{"formula": "BaPt2As2", "sg": "P4/nmm", "case": "(113) surface", "xc": "r²SCAN", "surface energy σ [J m⁻²]": 0.6}